Simulation summary

Pt5AlP in P4/mmm
functional: MACE-MPA-0 (machine-learned potential)
ΔHf: -0.61 eV per atom

ZrGe2C3 in Imm2, #44
functional: PBEsol
V/N: 13.3 A^3/atom

BaMg3O4 in Cmmm, #65
functional: BEEF-vdW
ΔHf: -2.39 eV per atom

PbS2 in I4/mcm, #140
functional: HSE06
calculated band gap: 0.56 eV

Cs4KCuO2S in P4/mmm, #123
functional: MACE-MPA-0+D3(BJ) (machine-learned potential)
bulk elastic modulus: 24 GPa

In2BiSbS2 in Cm, #8, uniaxial strain ε = -3% along [010]
functional: DD-r2SCANH
calculated band gap: 1.58 eV

CdCu2SiSe4 in I-42m, #121
functional: HISS
V/N: 22.5 A^3/atom

InGa2N2As in P3m1, #156, under biaxial strain of +2.4% in the (10-10) plane
functional: r2SCAN
lowest zone-centre optic mode frequency (negative when imaginary): 62.78 cm-1